Simulation summary

Within DFT (LDA), hafnium tritelluride (P21/m, No. 11) is found to have a DOS within ~0.4 eV of EF of 0.344 states/eV per atom.